{"compound": "Pd8Te", "space_group": "I4/mmm", "method": "G0W0@r²SCAN", "lifetime of electrons at 2 eV by G0W0 [fs]": 6.7, "inelastic mean free path of electrons at 2 eV by G0W0 [nm]": 4.9, "inelastic mean free path of electrons at 5 eV by G0W0 [nm]": 1.6, "lifetime of holes at 2 eV by G0W0 [fs]": 2.0, "inelastic mean free path of holes at 2 eV by G0W0 [nm]": 0.4}
{"compound": "Ga4MgNi", "space_group": "Cmcm", "system": "start: r²SCAN", "method": "G0W0@r²SCAN", "lifetime of electrons at 2 eV by G0W0 [fs]": 14.8, "inelastic mean free path of electrons at 2 eV by G0W0 [nm]": 12.6, "lifetime of holes at 2 eV by G0W0 [fs]": 9.2, "inelastic mean free path of holes at 2 eV by G0W0 [nm]": 1.8, "inelastic mean free path of electrons at 5 eV by G0W0 [nm]": 2.88}
{"compound": "tetragonal pentamolybdenum trisilicide", "space_group": "I4/mcm", "method": "G0W0@r²SCAN", "lifetime of electrons at 2 eV by G0W0 [fs]": 5.9, "inelastic mean free path of electrons at 2 eV by G0W0 [nm]": 1.6, "inelastic mean free path of electrons at 5 eV by G0W0 [nm]": 0.6, "lifetime of holes at 2 eV by G0W0 [fs]": 7.5, "inelastic mean free path of holes at 2 eV by G0W0 [nm]": 1.7}
{"compound": "In2SbSe", "space_group": "P4/mmm", "method": "G0W0@r²SCAN", "lifetime of electrons at 2 eV by G0W0 [fs]": 12.3, "inelastic mean free path of electrons at 2 eV by G0W0 [nm]": 11.6, "inelastic mean free path of electrons at 5 eV by G0W0 [nm]": 2.7, "lifetime of holes at 2 eV by G0W0 [fs]": 7.9, "inelastic mean free path of holes at 2 eV by G0W0 [nm]": 6.0}
{"compound": "B2Mo3", "space_group": "P4/mbm", "method": "G0W0@r²SCAN", "lifetime of electrons at 2 eV by G0W0 [fs]": 6.9, "inelastic mean free path of electrons at 2 eV by G0W0 [nm]": 2.2, "inelastic mean free path of electrons at 5 eV by G0W0 [nm]": 0.9, "lifetime of holes at 2 eV by G0W0 [fs]": 10.9, "inelastic mean free path of holes at 2 eV by G0W0 [nm]": 5.4}
{"compound": "Ru4Sb12Sr", "space_group": "Im-3", "method": "G0W0@r²SCAN", "lifetime of electrons at 2 eV by G0W0 [fs]": 13.9, "inelastic mean free path of electrons at 2 eV by G0W0 [nm]": 3.3, "inelastic mean free path of electrons at 5 eV by G0W0 [nm]": 1.8, "lifetime of holes at 2 eV by G0W0 [fs]": 4.0, "inelastic mean free path of holes at 2 eV by G0W0 [nm]": 1.2}
{"compound": "Al3Sr", "space_group": "P63/mmc", "method": "G0W0@r²SCAN", "lifetime of electrons at 2 eV by G0W0 [fs]": 9.6, "inelastic mean free path of electrons at 2 eV by G0W0 [nm]": 3.4, "inelastic mean free path of electrons at 5 eV by G0W0 [nm]": 0.8, "lifetime of holes at 2 eV by G0W0 [fs]": 7.4, "inelastic mean free path of holes at 2 eV by G0W0 [nm]": 2.7}
{"compound": "CuInMg4", "space_group": "I422", "method": "G0W0@r²SCAN", "lifetime of electrons at 2 eV by G0W0 [fs]": 7.8, "inelastic mean free path of electrons at 2 eV by G0W0 [nm]": 6.9, "inelastic mean free path of electrons at 5 eV by G0W0 [nm]": 2.21, "lifetime of holes at 2 eV by G0W0 [fs]": 7.0, "inelastic mean free path of holes at 2 eV by G0W0 [nm]": 5.2}
{"compound": "NSnY3", "space_group": "Pm-3m", "method": "G0W0@r²SCAN", "lifetime of electrons at 2 eV by G0W0 [fs]": 2.67, "inelastic mean free path of electrons at 2 eV by G0W0 [nm]": 1.2, "inelastic mean free path of electrons at 5 eV by G0W0 [nm]": 0.4, "lifetime of holes at 2 eV by G0W0 [fs]": 8.5, "inelastic mean free path of holes at 2 eV by G0W0 [nm]": 2.2}
{"compound": "AlPd2Sr", "space_group": "Pmmn", "method": "G0W0@r²SCAN", "lifetime of electrons at 2 eV by G0W0 [fs]": 6.2, "inelastic mean free path of electrons at 2 eV by G0W0 [nm]": 3.6, "inelastic mean free path of electrons at 5 eV by G0W0 [nm]": 0.7, "lifetime of holes at 2 eV by G0W0 [fs]": 12.0, "inelastic mean free path of holes at 2 eV by G0W0 [nm]": 1.9}
{"compound": "CaGa4Zn", "space_group": "P6/mmm", "method": "G0W0@r²SCAN", "lifetime of electrons at 2 eV by G0W0 [fs]": 10.2, "inelastic mean free path of electrons at 2 eV by G0W0 [nm]": 9.5, "inelastic mean free path of electrons at 5 eV by G0W0 [nm]": 1.7, "lifetime of holes at 2 eV by G0W0 [fs]": 8.1, "inelastic mean free path of holes at 2 eV by G0W0 [nm]": 7.5}
{"compound": "rock-salt NbC", "space_group": "Fm-3m", "method": "G0W0@r²SCAN", "lifetime of electrons at 2 eV by G0W0 [fs]": 7.8, "inelastic mean free path of electrons at 2 eV by G0W0 [nm]": 4.7, "inelastic mean free path of electrons at 5 eV by G0W0 [nm]": 2.3, "lifetime of holes at 2 eV by G0W0 [fs]": 13.3, "inelastic mean free path of holes at 2 eV by G0W0 [nm]": 8.7}
{"compound": "GeTi2", "space_group": "P63/mmc", "system": "start: r²SCAN", "method": "G0W0@r²SCAN", "lifetime of electrons at 2 eV by G0W0 [fs]": 4.6, "inelastic mean free path of electrons at 2 eV by G0W0 [nm]": 1.0, "lifetime of holes at 2 eV by G0W0 [fs]": 4.9, "inelastic mean free path of holes at 2 eV by G0W0 [nm]": 1.3, "inelastic mean free path of electrons at 5 eV by G0W0 [nm]": 0.4}
{"compound": "Y4Bi3Te", "space_group": "I4/mmm", "method": "G0W0@r²SCAN", "lifetime of electrons at 2 eV by G0W0 [fs]": 5.9, "inelastic mean free path of electrons at 2 eV by G0W0 [nm]": 2.0, "inelastic mean free path of electrons at 5 eV by G0W0 [nm]": 1.1, "lifetime of holes at 2 eV by G0W0 [fs]": 14.2, "inelastic mean free path of holes at 2 eV by G0W0 [nm]": 5.3}
{"compound": "NiPdTe", "space_group": "Pnma", "method": "G0W0@r²SCAN", "lifetime of electrons at 2 eV by G0W0 [fs]": 7.2, "inelastic mean free path of electrons at 2 eV by G0W0 [nm]": 3.8, "inelastic mean free path of electrons at 5 eV by G0W0 [nm]": 1.6, "lifetime of holes at 2 eV by G0W0 [fs]": 3.8, "inelastic mean free path of holes at 2 eV by G0W0 [nm]": 0.39}
{"compound": "Nb2Se", "space_group": "C2/m", "method": "G0W0@r²SCAN", "lifetime of electrons at 2 eV by G0W0 [fs]": 7.1, "inelastic mean free path of electrons at 2 eV by G0W0 [nm]": 1.7, "inelastic mean free path of electrons at 5 eV by G0W0 [nm]": 0.6, "lifetime of holes at 2 eV by G0W0 [fs]": 5.9, "inelastic mean free path of holes at 2 eV by G0W0 [nm]": 0.9}
{"compound": "MgPRh", "space_group": "P-62m", "method": "G0W0@r²SCAN", "lifetime of electrons at 2 eV by G0W0 [fs]": 6.2, "inelastic mean free path of electrons at 2 eV by G0W0 [nm]": 3.0, "inelastic mean free path of electrons at 5 eV by G0W0 [nm]": 1.3, "lifetime of holes at 2 eV by G0W0 [fs]": 7.0, "inelastic mean free path of holes at 2 eV by G0W0 [nm]": 1.4}
{"compound": "Ge2LaNi3", "space_group": "P63/mmc", "method": "G0W0@r²SCAN", "lifetime of electrons at 2 eV by G0W0 [fs]": 10.5, "inelastic mean free path of electrons at 2 eV by G0W0 [nm]": 2.0, "inelastic mean free path of electrons at 5 eV by G0W0 [nm]": 0.6, "lifetime of holes at 2 eV by G0W0 [fs]": 3.3, "inelastic mean free path of holes at 2 eV by G0W0 [nm]": 0.35}
{"compound": "MoAl4", "space_group": "Cm", "method": "G0W0@r²SCAN", "lifetime of electrons at 2 eV by G0W0 [fs]": 10.6, "inelastic mean free path of electrons at 2 eV by G0W0 [nm]": 2.88, "inelastic mean free path of electrons at 5 eV by G0W0 [nm]": 1.1, "lifetime of holes at 2 eV by G0W0 [fs]": 5.6, "inelastic mean free path of holes at 2 eV by G0W0 [nm]": 1.4}
{"compound": "HfNbPt6", "space_group": "P63/mmc", "method": "G0W0@r²SCAN", "lifetime of electrons at 2 eV by G0W0 [fs]": 8.1, "inelastic mean free path of electrons at 2 eV by G0W0 [nm]": 1.7, "inelastic mean free path of electrons at 5 eV by G0W0 [nm]": 0.9, "lifetime of holes at 2 eV by G0W0 [fs]": 11.8, "inelastic mean free path of holes at 2 eV by G0W0 [nm]": 3.5}
{"compound": "Zr2InN", "space_group": "P63/mmc", "method": "G0W0@r²SCAN", "lifetime of electrons at 2 eV by G0W0 [fs]": 6.9, "inelastic mean free path of electrons at 2 eV by G0W0 [nm]": 2.7, "inelastic mean free path of electrons at 5 eV by G0W0 [nm]": 0.5, "lifetime of holes at 2 eV by G0W0 [fs]": 6.8, "inelastic mean free path of holes at 2 eV by G0W0 [nm]": 2.2}
{"compound": "Heusler Ni2HfAl", "space_group": "Fm-3m", "method": "G0W0@r²SCAN", "lifetime of electrons at 2 eV by G0W0 [fs]": 7.1, "inelastic mean free path of electrons at 2 eV by G0W0 [nm]": 3.7, "inelastic mean free path of electrons at 5 eV by G0W0 [nm]": 1.4, "lifetime of holes at 2 eV by G0W0 [fs]": 4.1, "inelastic mean free path of holes at 2 eV by G0W0 [nm]": 0.6}
{"compound": "D019 YAl3", "space_group": "P63/mmc", "method": "G0W0@r²SCAN", "lifetime of electrons at 2 eV by G0W0 [fs]": 15.8, "inelastic mean free path of electrons at 2 eV by G0W0 [nm]": 9.5, "inelastic mean free path of electrons at 5 eV by G0W0 [nm]": 1.2, "lifetime of holes at 2 eV by G0W0 [fs]": 8.5, "inelastic mean free path of holes at 2 eV by G0W0 [nm]": 4.7}
{"compound": "Cr5B2P", "space_group": "I4/mcm", "method": "G0W0@r²SCAN", "lifetime of electrons at 2 eV by G0W0 [fs]": 3.5, "inelastic mean free path of electrons at 2 eV by G0W0 [nm]": 0.5, "inelastic mean free path of electrons at 5 eV by G0W0 [nm]": 0.3, "lifetime of holes at 2 eV by G0W0 [fs]": 4.9, "inelastic mean free path of holes at 2 eV by G0W0 [nm]": 0.8}